Within WC, a Nb substitutional on Ta in tantalum tungsten silicide (TaWSi) in #62 (1 in every 8 substituted) is found to have a density of states within about 0.4 eV of the Fermi level of 0.600 states/eV per atom. A neutral vacant N site (next to 6 Nb) in Nb3V2C2N3 in #156 (40-atom supercell) was studied in HSE06 hybrid DFT, where its density of states within about 0.4 eV of the Fermi level equals 0.376 states/eV per atom.